DFT results

compound & space group & system & theory & result \\
\hline
Ba$_{4}$P$_{3}$ & Pbam, orthorhombic & - & HSE06 hybrid DFT & calculated minimum direct energy gap 1.49 eV; calculated SOC-corrected band gap 1.36 eV \\
YRuO$_{3}$ & Pnma, orthorhombic & copper in an interstitial position & r2SCAN meta-GGA & V(host + one Cu atom) − V(host) 9.4 Å³; change in total magnetic moment of the cell on adding one Cu atom 1 Bohr magnetons \\